Calculated properties

When ceria(111) [Fm-3m] on top of silicon(111) [Fd-3m] is calculated with r2SCAN+rVV10, the smallest cross-interface atomic separation is 1.66 Å.
When palladium silicide (11-21) [P-62m] on top of NdRhO3(011) [Pnma] is calculated with r2SCAN+rVV10, the smallest cross-interface atomic separation is 1.64 Å and the interface dipole Δ is 1.54 eV.